{"formula": "monoclinic Cd₂ZnSSe₂", "sg": "Pm", "case": "Te replacing Se (Te_Se) (site 3 of 4), 1 in 8", "xc": "DFT-r2SCAN", "calculated largest energy gap near the Fermi level [eV]": 1.079, "calculated HOMO-LUMO gap [eV]": 1.079}
{"formula": "Ba₂YS₃", "case": "(101̄0)-oriented slab, about 14 Å thick (on the ordered crystal's own axes)", "xc": "HSE12s+SOC", "calculated energy gap [eV]": 0.00}
{"formula": "monoclinic Sr₆Sn₂O", "sg": "P2₁/c", "case": "neutral antisite Sr on the Sn sublattice (Sr_Sn), 36-atom cell, from the pure elements", "xc": "PET-OMat-S (machine-learned potential)", "defect formation energy [eV]": 3.55}
{"formula": "tetragonal InPO₄ (indium orthophosphate)", "sg": "I4̄", "case": "(100) surface plane, 7.8 Å film", "xc": "DFT-HSE06", "remark": "doubtful: it includes the strain energy of another functional's geometry", "surface energy σ [J m⁻²]": 0.43}
{"formula": "tetragonal Ca₂Rh₃PtSn₄", "sg": "P4̄m2", "case": "neutral missing Rh atom (v_Rh) (5-fold site), 30-atom cell, from the pure elements", "xc": "BEEF-vdW", "remark": "doubtful: it includes the strain energy of another functional's geometry", "defect formation energy [eV]": 0.79}
{"formula": "orthorhombic Mg₃Ga", "sg": "Pmmn", "xc": "DFT-r2SCAN", "a [angstrom]": 4.814, "unit-cell edge length b [angstrom]": 6.070, "lattice constant c [angstrom]": 5.508}
{"formula": "orthorhombic Sr₂Rh₃Sb₄", "sg": "Fmmm", "case": "(110) surface plane, 10.3 Å film", "xc": "DFT-PBEsol", "D(E) averaged from about 0.2 eV below to about 0.2 eV above EF [states/eV per atom]": 0.506}
{"formula": "Nb2CuSi2", "sg": "Immm", "case": "(100) surface, 5.5 Å film", "xc": "DFT-HSE06", "remark": "doubtful: it includes the strain energy of another functional's geometry", "surface energy σ [J m⁻²]": 2.68}
{"formula": "MgPtZn", "sg": "F-43m", "xc": "SevenNet-l3i5 (machine-learned potential)", "compression modulus [GPa]": 94}
{"formula": "Y2C", "case": "(10-11) film, about 9 Å thick, with Sc for the outermost Y", "xc": "DFT (LDA)", "work function φ [eV]": 2.99}
{"formula": "tetragonal YRhPtSi₂", "sg": "P4/nmm", "case": "neutral antisite Pt on the Y sublattice (Pt_Y), 40-atom cell", "xc": "DFT-PBEsol", "D(E) averaged from about 0.4 eV below to about 0.4 eV above EF [states/eV per atom]": 0.358}
{"formula": "trigonal HfNiAuAl", "sg": "P3̄m1", "case": "Ta replacing Hf (Ta_Hf), 1 in 8", "xc": "DFT-r2SCAN", "D(E) averaged from about 0.4 eV below to about 0.4 eV above EF [states/eV per atom]": 0.422}